Computed values

TaO2F (Imma, orthorhombic), substitutional Nb on the Ta site, on 1 of 8 sublattice sites
functional: DFT-PBEsol
calculated widest band gap in the vicinity of the Fermi level: 2.405 eV
calculated HOMO-LUMO gap: 2.405 eV
experimental value: undoped TaO2F (Pm-3m): optical gap 4.1 eV (powder, diffuse reflectance)

LaRhGe (P63/mmc, hexagonal)
functional: r2SCAN+SOC
mean density of states in a window of roughly ±0.2 eV centred on EF: 0.883 states/eV per atom

Zr3CoGe2 (Pnma), (001) surface, 5.2 Å film
functional: r2SCAN+rVV10
mean density of states in a window of roughly ±0.2 eV centred on EF: 0.761 states/eV per atom

BiInSe3 (Pnma, orthorhombic), (100) slab, 4.9 Å thick layer
functional: DFT-PBEsol
conduction band minimum below the vacuum level: 4.84 eV

Li2NiO3 (C2/m), (010) surface, 12.6 Å film
functional: DFT-PBEsol
average nearest-neighbor distance: 1.889 Å
film thickness t from the outermost nuclear positions: 11.50 Å
minimum distance between any two atoms: 1.726 Å

delta-GaSe (P63mc), sheet, 3 layers
functional: r2SCAN+rVV10
conduction band minimum below the vacuum level: 3.76 eV
experimental value: GaSe (phase not stated): electron affinity 3.35 eV

Ta4CuGa (I422, tetragonal)
functional: DFT-r2SCAN
cell parameter a: 6.252 Å
c: 5.015 Å

CrMn2Si (Fm-3m, cubic), (110) slab, 7.8 Å thick layer
functional: DFT-r2SCAN
remark: doubtful
total magnetic moment per atom: 0.43 μB per atom

Rb4IrO4 (I4/m), (100) surface, 4.1 Å film
functional: DFT-HSE06
remark: not the ground state
valence band maximum below the vacuum level: 2.19 eV

ordered NbPdSi0.5Ge0.5 (Pmn21, orthorhombic)
functional: MS1
remark: doubtful: it includes the strain energy of another functional's geometry
E_mix (ref. NbPdSi and NbPdGe, both Pnma): 1.687 meV/atom

Zr4CoPt (P4/mcc, tetragonal), (110) slab, 9.1 Å thick layer
functional: DFT-PBEsol
mean density of states in a window of roughly ±0.2 eV centred on EF: 1.112 states/eV per atom

KTlCl2 (R3m, rhombohedral), (11-20) slab, 4.3 Å thick layer
functional: DFT-r2SCAN
conduction band minimum below the vacuum level: 1.34 eV

CsRbMgSn (Amm2, orthorhombic), substitutional P on the Sn site (site 1 of 2), on 1 of 8 sublattice sites
functional: optB88-vdW
remark: doubtful: it includes the strain energy of another functional's geometry
energy of substitution: -0.51 eV

ScHf4Zn5 (P4/mmm, tetragonal)
functional: PET-OMat-S (machine-learned potential)
isotropic shear modulus μ (Hill approximation): 42.33 GPa
E_Hill: 111.9 GPa
elastic tensor component C11: 129.6 GPa
elastic tensor component C12: 90.89 GPa
elastic tensor component C13: 93.14 GPa
elastic tensor component C33: 129.1 GPa

Mg3Zn8Al (R3m, rhombohedral), substitutional Ca on the Mg site (next to 1 Al, 3 Mg and 12 Zn), x_Ca = 16.7%
functional: DFT-PBEsol
mean density of states in a window of roughly ±0.4 eV centred on EF: 0.324 states/eV per atom

Mg2In9Sn (P4/mmm)
functional: DFT (LDA)
mean density of states in a window of roughly ±0.4 eV centred on EF: 0.438 states/eV per atom

Cs3AgF4 (Immm, orthorhombic), (100) slab, 10.1 Å thick layer
functional: HISS
valence band maximum below the vacuum level: 4.87 eV

PdAu4 (I4/m, tetragonal)
functional: DFT-PBEsol
mean density of states in a window of roughly ±0.4 eV centred on EF: 0.329 states/eV per atom

MnCoPtGa (F-43m, cubic), (110) slab, 8.4 Å thick layer
functional: rev-vdW-DF2
workfunction: 4.97 eV

Li2ThTl2S4 (C2/m), neutral S-on-Tl antisite, 36-atom cell, from the pure elements
functional: MACE-MPA-0 (machine-learned potential)
formation energy E_f: 1.37 eV

MgLa2Zn (P4/mmm), (110) surface, 10.7 Å film
functional: vdW-DF-cx
remark: doubtful: it includes the strain energy of another functional's geometry
γ_surf: 1.14 J/m^2

Fe2Co3Ga (P-3m1), (10-10) surface, 10.3 Å film
functional: PET-OMat-S (machine-learned potential)
γ_surf: 2.37 J/m^2

GeSi13 (Cm), neutral Ge interstitial, 28-atom cell, Ge-rich
functional: PET-OMAD-S (machine-learned potential)
formation energy E_f: 3.53 eV

Cs4O5At (I4, tetragonal), neutral O self-interstitial, pure-element reservoirs, 30-atom supercell
functional: DFT-r2SCAN
formation energy E_f: 1.81 eV